Computed values

- SnAcKSe3 (P21/m): r2SCAN+rVV10 theoretical direct gap E_g^dir 1.26 eV, theoretical energy gap including spin-orbit interaction 1.16 eV
- Tm2ReC2 (Pnma): r2SCAN meta-GGA ħω_p 2.71 eV, Fermi-surface rms average of v_F 3.51 ×10⁵ m/s, ρ_0 × λ 25.9 ×10⁻¹⁶ Ω m², smallest intraband plasma frequency 2.35 eV, ω_p,max 2.87 eV, resistivity–mean free path product along the best axis 22.4 ×10⁻¹⁶ Ω m²